First-principles data

Compound & System & Theory & Remark & Result \\
\hline
F-covered amorphous SiO2 (4.1 F atoms/nm²) & ligand transfer F* + BBr3 → Br* + BFBr2, which hands Br to a top Si atom (originally bonded to 3 O and 1 F), surface unit cell of 1.45 nm² & ωB97M-V//r2SCAN+rVV10 with a CCSD(T) cluster correction & r2SCAN+rVV10 missed its lab check on barriers; one patch of a glass that a learned potential made; the surface is metastable, as it has a lower form & reaction barrier with respect to the adsorbed reactant 1.76 eV; transition-state energy vs. reactants at infinite separation 1.22 eV; backward barrier from the adsorbed product state 1.61 eV; overall barrier height with desorption, max(Ej − Ei) for state j after state i 1.76 eV \\
Ge(110) surface with each topmost Ge atom bonded to one H atom & etch step (*Ge)(*GeH)2GeH + CF2(g) → (*Ge)(*GeH)GeH-CF2-*GeH (CF2 inserting into the Ge-Ge chain bond), 1.36 nm² supercell & r2SCAN+rVV10 & this method missed its lab check on barriers; a barrierless path may exist & reaction barrier measured from the adsorbed initial state 0.63 eV; relative TS energy (separated reactants = 0) 0.47 eV; reverse barrier 1.77 eV; overall reaction barrier, taken as the greatest climb from any state to one after it 0.63 eV \\